First-principles data

Compound & Case & Method & Remark & Binding energy (positive if bound) relative to interstitial H 4.3 Å into the amorphous Si3N4 (Fermi level at the VBM of Si) [eV] & Binding energy (positive if bound) relative to interstitial H 4.3 Å into the amorphous Si3N4 (Fermi level at mid-gap of Si) [eV] & Binding energy (positive if bound) relative to interstitial H 4.3 Å into the amorphous Si3N4 (Fermi level at the CBM of Si) [eV] \\
\hline
an N dangling bond (backed by two Si) with added H near the interface of Si3N4 on Si(001) & 4.1 Å into the amorphous Si3N4 from interface 2 & HSE06 & one site in one model; a lower structure may be missing; not checked against measurements & 1.56 & 1.56 & 1.39 \\